DFT results

According to DFT-PBEsol, the Ca<sub>3</sub>Au<sub>9</sub>Sn<sub>2</sub>(001) surface (C2/m) (13.4 Å slab) (remark: doubtful) has an electronic DOS in a window of about ±0.2 eV centered on the Fermi energy of 0.380 states/eV per atom.
At the SCAN+rVV10 level, Ga-site Pb (site 1 of 2) in In<sub>3</sub>Ga<sub>2</sub>AlN<sub>6</sub> (R3) (1-in-4 replacement) (remark: doubtful: it includes the strain energy of another functional's geometry) shows a substitution energy of 2.84 eV.
At the N12 level, a neutral La vacancy defect (7-fold site) in La<sub>3</sub>Pd<sub>4</sub> (P2<sub>1</sub>/m) (calculated in a cell of 28 atoms) shows an electronic DOS in a window of about ±0.4 eV centered on the Fermi energy of 0.674 states/eV per atom.
According to DFT (LDA), ordered AlP<sub>0.2</sub>Sb<sub>0.8</sub> (I-4) has a directional harmonic mean hole mass ⟨1/m<sub>h</sub>*⟩⁻¹ of 0.227 m_e.